Computed values

| compound | symmetry | case | theory | remark | distance between H and its nearest neighbor Zr in the -2 charge state [Å] | off-centre displacement of the H atom at charge -2 [Å] | distance between H and its nearest neighbor Zr in the -3 charge state [Å] | off-centre displacement of the H atom at charge -3 [Å] |
|---|---|---|---|---|---|---|---|---|
| HfZrO4 | #65 | H on the O site, Wyckoff site 4g with 1 Hf and 2 Zr neighbors at an average distance of 2.10 Å | DD-RSH-CAM | this charge state isn't settled | 2.04 | 0.49 | 2.02 | 0.69 |